| crystal | symmetry | theory | formation enthalpy [eV per atom] |
|---|---|---|---|
| Hf2AgCu | P4mm | r²SCAN+SOC | -0.11 |